With r2SCAN+rVV10, we obtain for Fe adatom on free-standing O-doped 1H-MoS2 monolayer (one upper-face S replaced by O) (remark: this method missed its lab check) a maximum binding energy over all sites, relative to the free atom (positive = bound) of 2.10 eV, a saddle-point energy for passing through, measured from the free-atom limit of 0.80 eV, an energy change on moving one Fe atom from the bulk to its most stable site of 2.78 eV, a transition-state energy for passing through the sheet, relative to bulk Fe of 5.69 eV, a ΔE_min (ref. adatom on pristine sheet) of -0.03 eV and a transition-state energy for passing through the sheet, relative to an adatom on the pristine sheet of 2.88 eV.
Calculations on one Zn atom on a free-standing 1H-WSe2 monolayer with an Se tetravacancy, two adjacent sites vacant in both the top and bottom faces with rev-vdW-DF2 on r2SCAN+rVV10 geometries (remark: the same calculation in r2SCAN+rVV10 missed its lab check) yield a maximum binding energy over all sites, relative to the free atom (positive = bound) of 0.75 eV, a saddle-point energy for passing through, measured from the free-atom limit of 0.38 eV, a ΔE_min (ref. adatom on pristine sheet) of -0.61 eV and a transition-state energy for passing through the sheet, relative to an adatom on the pristine sheet of 0.52 eV.
With RPBE on r2SCAN+rVV10 geometries, we obtain for one Pb atom on a free-standing trigonal-prismatic (1H) WSe2 monolayer lacking one Se atom in the upper face and the Se atom directly beneath it (remark: the same calculation in r2SCAN+rVV10 missed its lab check) a maximum binding energy over all sites, relative to the free atom (positive = bound) of 1.81 eV, a saddle-point energy for passing through, measured from the free-atom limit of 2.08 eV, a ΔE_min (ref. adatom on pristine sheet) of -1.39 eV and a transition-state energy for passing through the sheet, relative to an adatom on the pristine sheet of 2.50 eV.
Calculations on one Pd atom on free-standing graphene with a six-atom hole (one ring) whose 6 rim atoms each carry one F with rev-vdW-DF2 on r2SCAN+rVV10 geometries (remark: the same calculation in r2SCAN+rVV10 missed its lab check) yield a maximum binding energy over all sites, relative to the free atom (positive = bound) of 1.56 eV, a saddle-point energy for passing through, measured from the free-atom limit of 0.30 eV, a ΔE_min (ref. adatom on pristine sheet) of -0.25 eV and a transition-state energy for passing through the sheet, relative to an adatom on the pristine sheet of 1.60 eV.
Calculations on one Ta atom on free-standing pristine monolayer GaSe with HSE06+rVV10 on r2SCAN+rVV10 geometries (remark: the same calculation in r2SCAN+rVV10 missed its lab check; a lower state that displaces an atom of the sheet isn't counted) yield a maximum binding energy over all sites, relative to the free atom (positive = bound) of 4.52 eV.
With rev-vdW-DF2 on r2SCAN+rVV10 geometries, we obtain for single Cr atom on free-standing monolayer 1H-WSe2 with a V_WSe3 vacancy complex (one W and three neighbouring Se, cut from the upper face) (remark: the same calculation in r2SCAN+rVV10 missed its lab check) a maximum binding energy over all sites, relative to the free atom (positive = bound) of 4.55 eV, a saddle-point energy for passing through, measured from the free-atom limit of -4.35 eV, a ΔE_min (ref. adatom on pristine sheet) of -3.66 eV and a transition-state energy for passing through the sheet, relative to an adatom on the pristine sheet of -3.46 eV.
Calculations on one Sn atom on unsupported monolayer h-BN with a hole formed by removing one N and its three neighbours, its 6 rim atoms each bonded to one H with RPBE on r2SCAN+rVV10 geometries (remark: the same calculation in r2SCAN+rVV10 missed its lab check) yield a maximum binding energy over all sites, relative to the free atom (positive = bound) of 0.22 eV, a saddle-point energy for passing through, measured from the free-atom limit of 1.81 eV, a ΔE_min (ref. adatom on pristine sheet) of -0.17 eV and a transition-state energy for passing through the sheet, relative to an adatom on the pristine sheet of 1.85 eV.
Calculations on lone Hf atom on a substrate-free h-BN monolayer with a four-atom hole left by taking out one N and its three nearest neighbours with HSE06+rVV10 on r2SCAN+rVV10 geometries (remark: the same calculation in r2SCAN+rVV10 missed its lab check) yield a maximum binding energy over all sites, relative to the free atom (positive = bound) of 14.49 eV and a ΔE_min (ref. adatom on pristine sheet) of -13.71 eV.